Simulation summary

When Ba₂CeSbO₆ in #12 is calculated with r2SCAN+U, the abs(CQ) for Sb is 2.84 MHz and the highest NQR transition frequency for Sb is 0.753 MHz.
When CaMg₂Ni₂ in #139 is calculated with DFT (r2SCAN), the abs(CQ) for Mg is 0.383 MHz, the highest NQR transition frequency for Mg is 0.115 MHz, the electric field gradient (EFG) Vzz at nickel nuclei is 2.44 ×10²¹ V/m², the electric field gradient asymmetry η at the nickel nucleus is 0.00, the abs(CQ) for Ni is 9.55 MHz and the highest NQR transition frequency for Ni is 4.78 MHz.